According to DFT-PBEsol, WMo<sub>2</sub>Cr (1 1 0) (F-43m, #216) (6.5 Å film) (remark: doubtful) has a surface energy of 3.37 J/m2.
According to DFT (r2SCAN), KZnP (11-20) (P6<sub>3</sub>/mmc, #194) (8.1 Å film) has a surface energy of 0.58 J/m2.
At the hybrid DFT (HSE06) level, MgSc<sub>2</sub>Fe (1 1 0) (P4/mmm, #123) (4.4 Å film) (remark: doubtful: it includes the strain energy of another functional's geometry) shows a surface energy of 1.00 J/m2.
At the r²SCAN+rVV10 level, wolframite-type MgMoO<sub>4</sub> (1 1 0) (3.6 Å film) shows a surface energy of 0.82 J/m2.
At the DFT (r2SCAN) level, Mn<sub>3</sub>Rh (1 1 1) (Pm-3m, #221) (6.2 Å film) (remark: doubtful: it includes the strain energy of another functional's geometry) shows a surface energy of 1.44 J/m2.
At the WC level, Hf<sub>2</sub>CrN<sub>3</sub> (0 0 1) (Immm, #71) (9.2 Å film) (remark: doubtful: it includes the strain energy of another functional's geometry) shows a surface energy of 2.99 J/m2.
At the MACE-MPA-0 (machine-learned potential) level, the (001) surface of Nb6Mo5Ru (Immm) (13.5 Å film) shows a surface energy of 2.60 J/m2.
According to DFT (LDA), K<sub>2</sub>TlPO<sub>4</sub> (1 0 0) (Imm2, #44) (5.7 Å film) (remark: doubtful: it includes the strain energy of another functional's geometry) has a surface energy of 0.40 J/m2.
According to r²SCAN+SOC, the (010) surface of Hf2ZrTiN2 (Amm2) (3.7 Å film) (remark: doubtful: it includes the strain energy of another functional's geometry) has a surface energy of 2.44 J/m2.
According to WC, SiN<sub>2</sub> (0 0 1) (Pa-3, #205) (4.4 Å film) has a surface energy of 2.34 J/m2.
According to optB86b-vdW, SnGe<sub>4</sub>C (0 1 0) (Cm, #8) (7.6 Å film) (remark: doubtful: it includes the strain energy of another functional's geometry) has a surface energy of 0.89 J/m2.
At the WC level, Na<sub>2</sub>CrO<sub>4</sub> (1 0 0) (I-42m, #121) (8.3 Å film) (remark: doubtful: it includes the strain energy of another functional's geometry) shows a surface energy of 0.33 J/m2.